DFT results

Task: estimate the GW (G₀W₀@PBE) result for γ-indium(III) sulfide.
Answer: calculated minimum direct band gap 1.707 eV
Measurements on In2S3 (β, tetragonal, spinel type, I41/amd) find a smallest direct gap of 2.03 eV.

Q: What does PBEsol give for tetragonal SnTi3Se8 (space group P-4, No. 81) (remark: doubtful)?
A: The volume is 27.5 A^3/atom.